DFT results

DFT (r2SCAN) predicts that a (010) slab of Ba₁₆GdO₄₀Sc₁₅ (space group P1, #1) has a specific surface energy of 0.8 J m⁻².

DFT (r2SCAN) predicts that a (001) slab of N₂O₄Si₇ (space group P2₁, #4) (remark: may be polar) has a specific surface energy of 1.7 J m⁻².